First-principles data

* clean InP(110), reaction PH2C(CH3)3(g) → PHC(CH3)3* + H* (dissociative adsorption; PHC(CH3)3 goes to the In atom and H to the P atom) at two top atoms that surface each other across a trough (bare In and bare P), 1.47 nm² cell: r2SCAN+rVV10 length of the new phosphorus–indium bond in the reaction product 2.55 Å, length of the new hydrogen–phosphorus bond in the reaction product 1.42 Å